DFT results

SevenNet-0 (machine-learned potential) gives K2ZrCl4Br2 [I4/m] a bulk modulus of 7 GPa. SG4 gives La2AgHg [Fm-3m] a bulk modulus of 57 GPa. EAM (force field) gives PdAu5Ag4 [Cmmm] (remark: without LO-TO splitting) a highest optical phonon frequency at Γ of 170 cm⁻¹. r2SCAN gives HfAg4Zn [F-43m] a formation enthalpy of 0.2 eV per atom.